Calculated properties

formula  space group  functional  result
SrCuNpSe$_4$  P2$_1$/m  r²SCAN  states at Fermi level with spin-orbit coupling 0.43 per eV per atom
CuMnTe$_2$  P-4m2  r2SCAN+rVV10  colour CIELAB (L*) 54; colour CIELAB (a*) -12; colour CIELAB (b*) -7; colour CIELAB (C*) 14
Sc$_4$CuAg$_3$  P4/mmm  r²SCAN  permittivity at 633 nm (ε1) -2.4; permittivity at 633 nm (ε2) 6.6
Ca$_3$Zn$_2$Ge$_4$  C2/m  r²SCAN  elastic constant (C46) -4.3 GPa